DFT results

RPA@r2SCAN gives Co3Sb in Pm-3m a ΔEf of 0.12 eV per atom.
PBEsol gives orthorhombic Al₆Ni₃Pt₂Ti in Amm2 a ΔEf of -0.67 eV per atom.
HSE06 predicts that cubic CoCu₄Nb in F-43m (remark: doubtful: a missing or small moment may come from starting with too little spin, or none) has a ΔEf of 0.30 eV per atom.
r2SCAN+rVV10+SOC predicts that WCu6Al5 in Cmmm has a ΔEf of -0.07 eV per atom.
PBEsol gives orthorhombic Au₂CdGeS₄ in Pmn2₁ a ΔEf of -0.23 eV per atom.
r²SCAN predicts that BaMgAuSi2 in I-4m2 has a ΔEf of -0.49 eV per atom.
LDA gives hexagonal CoGeZr in P6₃/mmc a ΔEf of -0.69 eV per atom.
r²SCAN predicts that Au2CuSbS4 in I-42m has a ΔEf of -0.06 eV per atom.
r²SCAN gives monoclinic C₄H₆P₁₀ in P2₁/c (remark: doubtful: it includes the strain energy of another functional's geometry) a ΔEf of 0.28 eV per atom.
r²SCAN predicts that monoclinic Mg₃Pb₃S₂Se₄ in Cm has a ΔEf of -0.99 eV per atom.
r²SCAN gives rhombohedral AsAuKLi in R3m a ΔEf of -0.59 eV per atom.
HSE06 gives Cu3BiTe4 in C2/m (remark: doubtful: it includes the strain energy of another functional's geometry) a ΔEf of -0.06 eV per atom.
HSE06 gives Y3Cu4As4 in Immm (remark: doubtful: it includes the strain energy of another functional's geometry) a ΔEf of -0.87 eV per atom.
PET-OMat-S (machine-learned potential) predicts that monoclinic Cd₇Se₆Te in C2/m has a ΔEf of -0.45 eV per atom.
PBEsol predicts that triclinic AuBaF₅ in P-1 has a ΔEf of -2.27 eV per atom.
MACE-MPA-0 (machine-learned potential) gives monoclinic Co₄Ni₃Pt in C2/m a ΔEf of 0.01 eV per atom.